r²SCAN+rVV10 gives HfBr4 on 1 ML fcc-site H preadsorbed on Co(0001) (molecular adsorption, coverage 1.19 nm⁻²) a d_min(Br_ads···Co_surf), nonbonded of 3.98 angstrom and a maximum change in Br–Hf bond length upon adsorption of 0.003 angstrom.